Simulation summary

Within PBE, Rh6PbSi4 (space group P-6m2) is found to have a net spin moment of 0.00 μB/atom. CaThSc2Si2 (space group P4/nmm, No. 129) was studied in r2SCAN, where its net spin moment equals 0.00 μB/atom.